tetragonal In2Tc4Nb3 in I4/mmm | PBEsol | volumetric mass density 9.91 g cm⁻³ | decomposition energy ΔEd (compound minus competing phases) 82 meV atom⁻¹ | total DOS at the Fermi energy 0.56 per eV per atom
tetragonal SnCa4Te5 in I4/mmm | HSE06 | calculated band gap 1.01 eV